[PBEsol] SnTi2N2O [#107] (remark: doubtful: the cell is unstable against strain in DFT): C11 = 394.9 GPa, C12 = 96.40 GPa, C13 = 9.22 GPa, C33 = 50.27 GPa, C44 = -40.68 GPa
[SevenNet-l3i5 (machine-learned potential)] La2NiTiO6 [#123]: C11 = 317.7 GPa, C12 = 113.6 GPa, C13 = 128.8 GPa, C33 = 189.1 GPa, C44 = -82.97 GPa
[SevenNet-l3i5 (machine-learned potential)] KScSiO4 [#173]: C11 = 57.15 GPa, C12 = 19.87 GPa, C13 = 10.79 GPa, C33 = 65.16 GPa, C44 = -93.08 GPa
[MACE-MPA-0 (machine-learned potential)] indium [#221]: C11 = 69.89 GPa, C12 = 12.37 GPa, C44 = -3.08 GPa
[r2SCAN] divanadium carbide [#227] (remark: doubtful: the cell is unstable against strain in DFT): C11 = 75.88 GPa, C12 = 287.1 GPa, C44 = 42.47 GPa
[MACE-MPA-0 (machine-learned potential)] CdNi2O4 [#227]: C11 = 174.3 GPa, C12 = 174.1 GPa, C44 = 82.64 GPa
[MACE-MPA-0 (machine-learned potential)] Zn3Au3GaSb [#160]: C11 = 62.64 GPa, C12 = 102.9 GPa, C13 = 58.19 GPa, C33 = 77.81 GPa, C44 = -2.52 GPa
[PET-MAD-S 1.6 (machine-learned potential)] CdCuPF [P-6m2]: C11 = 116.2 GPa, C12 = 120.7 GPa, C13 = 35.81 GPa, C33 = 144.6 GPa, C44 = 12.64 GPa
[PET-OMat-S (machine-learned potential)] La2RhZn [#123]: C11 = 93.34 GPa, C12 = 46.78 GPa, C13 = 43.40 GPa, C33 = 75.52 GPa, C44 = -11.57 GPa
[SevenNet-l3i5 (machine-learned potential)] Lu2NAs [#156] (remark: doubtful: it relaxed to a cell whose proportions differ from the given one's by over 8%): C11 = 79.89 GPa, C12 = 52.52 GPa, C13 = 74.48 GPa, C33 = 153.0 GPa, C44 = -7.55 GPa
[PET-OMat-S (machine-learned potential)] VRu5Co4 [#123]: C11 = 208.2 GPa, C12 = 255.3 GPa, C13 = 182.7 GPa, C33 = 290.3 GPa, C44 = 116.3 GPa
[MACE-MPA-0 (machine-learned potential)] lanthanum lutetium oxide [#156]: C11 = 169.3 GPa, C12 = 150.2 GPa, C13 = 74.76 GPa, C33 = 147.1 GPa, C44 = 49.54 GPa
[PET-OMAD-S (machine-learned potential)] LiCd2Al2 [#129]: C11 = 34.12 GPa, C12 = 64.61 GPa, C13 = 37.22 GPa, C33 = 111.5 GPa, C44 = 16.88 GPa
[SevenNet-0 (machine-learned potential)] InAsAl2N4 [P-42m] (remark: doubtful: the cell is unstable against strain in DFT): C11 = 226.3 GPa, C12 = 136.1 GPa, C13 = 146.1 GPa, C33 = 244.2 GPa, C44 = -15.91 GPa
[PBE] BiAlSb2 [#115] (remark: doubtful: the cell is unstable against strain in DFT): C11 = 47.93 GPa, C12 = 24.73 GPa, C13 = 33.73 GPa, C33 = 60.14 GPa, C44 = -17.66 GPa
[MACE-MPA-0 (machine-learned potential)] CoFe [#187]: C11 = 149.2 GPa, C12 = 165.0 GPa, C13 = 74.32 GPa, C33 = 227.5 GPa, C44 = 24.97 GPa
[PBEsol] cubic silver oxide (remark: doubtful): C11 = 88.71 GPa, C12 = 86.95 GPa
[PBEsol] Mg4As2Te [#187], using the Mg4As2Se cell parameters: C11 = 77.15 GPa, C12 = 66.96 GPa, C13 = 20.57 GPa, C33 = 86.07 GPa, C44 = -25.15 GPa
[MACE-MPA-0 (machine-learned potential)] HfZrSnGeO8 [I-4]: C11 = 295.9 GPa, C12 = 227.3 GPa, C13 = 120.3 GPa, C33 = 288.0 GPa, C44 = 21.15 GPa
[PET-OMat-S (machine-learned potential)] FeCoPt [#156]: C11 = 282.4 GPa, C12 = 115.6 GPa, C13 = 132.2 GPa, C33 = 318.3 GPa, C44 = 4.78 GPa
[PBEsol] InYO3 [P3m1] (remark: doubtful: the cell is unstable against strain in DFT): C11 = 233.2 GPa, C12 = 171.5 GPa, C13 = 108.4 GPa, C33 = 174.0 GPa, C44 = 59.17 GPa
[MACE-MPA-0 (machine-learned potential)] NiIn2 [P-3m1]: C11 = 49.71 GPa, C12 = 45.79 GPa, C13 = 38.53 GPa, C33 = 110.7 GPa, C44 = 3.79 GPa
[PET-OMat-S (machine-learned potential)] TlRbH2 [#123]: C11 = 46.82 GPa, C12 = 4.54 GPa, C13 = 1.18 GPa, C33 = 57.00 GPa, C44 = 0.07 GPa
[LDA] cadmium telluride [#119], using the MnTe cell parameters: C11 = 117.3 GPa, C12 = 114.0 GPa, C13 = 110.1 GPa, C33 = 97.12 GPa, C44 = 6.86 GPa